Compound, Symmetry, Case, Functional, E_surf [J/m^2]
GaAu(0 1 1), "Pnma, orthorhombic", Ga termination above Au, r2SCAN, 0.76
AlF3(1 0 0), "Pm-3m, cubic", a half layer of F termination above AlF2, r2SCAN, 1.01
Heusler InHfPd2(1 1 1), -, a half layer of In termination above Pd, r2SCAN, 1.60
BiAg5O4(0 0 1), "P21/c, monoclinic", Ag termination above O, r2SCAN, 0.53